DFT results

amorphous InGaZnO4, In atom (with a share of the trapped electrons; neighbours O at 2.10, 2.14, 2.17 and 2.38 Å; nearest metal In at 2.80 Å; 2.7 Å from the defect) at interstitial H (charge -1; as a hydroxyl; nearest metals Zn at 2.2 Å, Ga at 2.4 Å, Ga at 2.6 Å, In at 2.7 Å and Ga at 3.1 Å) by LAK on r²SCAN geometries (remark: such values missed their lab check, which had only other elements; a learned potential made the glass; the structure isn't a minimum in HSE06; metals trap two of the electrons, and in HSE06 such forms are almost never as stable as charge +1; includes a lasting rearrangement of the glass) → quadrupole coupling C_Q of ¹¹⁵In -279 MHz, field-gradient asymmetry η 0.27